Simulation summary

1. hexagonal Sr$_3$TaN$_3$ [#176]: DFT-r2SCAN elastic constant (C11) 82.1 GPa, elastic constant (C12) 66.2 GPa, elastic constant (C13) 38.1 GPa, elastic constant (C33) 121 GPa, elastic constant (C44) 41.0 GPa